Computed values

Calculations on the homogeneous gas-phase protolytic reaction between SiBr₄ and H₂O₂ producing SiBr₃OOH and HBr with transition-state theory with Eckart tunneling on PW6B95-D3(BJ)//ωB97X-D3(BJ) (remark: the same calculation in ωB97M-V missed its lab check on rates) yield a log10 of the rate constant in cm³ molecule⁻¹ s⁻¹ (100 °C, high-pressure limit) of -26.9, a log10 of the rate constant in cm³ molecule⁻¹ s⁻¹ (200 °C, high-pressure limit) of -24.2, a log10 of the rate constant in cm³ molecule⁻¹ s⁻¹ (300 °C, high-pressure limit) of -22.3 and a log10 of the rate constant in cm³ molecule⁻¹ s⁻¹ (400 °C, high-pressure limit) of -21.0.